Calculated properties

HfMoZrCN2 (Cmcm) by PET-OMat-S (machine-learned potential) -> mean atomic volume 11.6 Å³ per atom